DFT-HSE06 predicts that a Cu substitutional on Zn neighboring a Ga substitutional on Zn in zinc oxide (lowest formation energy configuration for each q) (remark: not checked against measurements) has a lowest principal value of the elastic dipole (positive if it expands the crystal) (charge 0) of 0.2 eV, a middle principal value of the elastic dipole (positive if it expands the crystal) (charge 0) of 1.1 eV and a highest principal value of the elastic dipole (positive if it expands the crystal) (charge 0) of 2.0 eV.
DD-r²SCAN predicts that substitutional Au neighboring substitutional N in silicon (lowest formation energy configuration for each q) has a lowest principal value of the elastic dipole (positive if it expands the crystal) (charge +1, Fermi level at the valence band top) of -21.7 eV, a middle principal value of the elastic dipole (positive if it expands the crystal) (charge +1, Fermi level at the valence band top) of -13.5 eV and a highest principal value of the elastic dipole (positive if it expands the crystal) (charge +1, Fermi level at the valence band top) of 1.5 eV.
DFT-HSE06 gives an Y substitutional on Hf neighboring a H interstitial in monoclinic hafnium oxide [P21/c, monoclinic] (lowest formation energy configuration for each q) (remark: the pair may not be bound; not checked against measurements) a lowest principal value of the elastic dipole (positive if it expands the crystal) (charge -2, Fermi level at the valence band top) of 6.7 eV, a middle principal value of the elastic dipole (positive if it expands the crystal) (charge -2, Fermi level at the valence band top) of 11.6 eV and a highest principal value of the elastic dipole (positive if it expands the crystal) (charge -2, Fermi level at the valence band top) of 18.8 eV.
DFT-HSE06 predicts that a B substitutional on Si neighboring a C self-interstitial in 4H-silicon carbide (lowest formation energy configuration for each q) (remark: not checked against measurements) has a lowest principal value of the elastic dipole (positive if it expands the crystal) (charge +1, Fermi level at the valence band top) of -8.0 eV, a middle principal value of the elastic dipole (positive if it expands the crystal) (charge +1, Fermi level at the valence band top) of -4.5 eV and a highest principal value of the elastic dipole (positive if it expands the crystal) (charge +1, Fermi level at the valence band top) of 21.2 eV.
DFT-HSE06 gives a F substitutional on O neighboring a Ga substitutional on Al in theta-alumina (lowest formation energy configuration for each q) (remark: the pair may not be bound; not checked against measurements) a lowest principal value of the elastic dipole (positive if it expands the crystal) (charge +1, Fermi level at the valence band top) of 3.8 eV, a middle principal value of the elastic dipole (positive if it expands the crystal) (charge +1, Fermi level at the valence band top) of 5.3 eV and a highest principal value of the elastic dipole (positive if it expands the crystal) (charge +1, Fermi level at the valence band top) of 5.7 eV.
DFT-r2SCAN gives a Ga substitutional on In neighboring a vacant In site in cubic indium oxide (lowest formation energy configuration for each q) (remark: the supercell may bias an open shell's anisotropy; not checked against measurements) a lowest principal value of the elastic dipole (positive if it expands the crystal) (charge 0) of -10.8 eV, a middle principal value of the elastic dipole (positive if it expands the crystal) (charge 0) of -6.8 eV and a highest principal value of the elastic dipole (positive if it expands the crystal) (charge 0) of -3.5 eV.
DD-r²SCAN gives a S substitutional on N neighboring a Ti substitutional on Al in aluminum nitride (lowest formation energy configuration for each q) (remark: not checked against measurements) a lowest principal value of the elastic dipole (positive if it expands the crystal) (charge 0) of 19.8 eV, a middle principal value of the elastic dipole (positive if it expands the crystal) (charge 0) of 26.7 eV and a highest principal value of the elastic dipole (positive if it expands the crystal) (charge 0) of 26.7 eV.
DFT-HSE06 gives Ga on As's site next to a vacancy of As in zinc-blende GaAs [F-43m] (in its lowest form at each charge) a lowest principal value of the elastic dipole (positive if it expands the crystal) (charge 0) of -11.4 eV, a middle principal value of the elastic dipole (positive if it expands the crystal) (charge 0) of -1.2 eV and a highest principal value of the elastic dipole (positive if it expands the crystal) (charge 0) of 4.0 eV.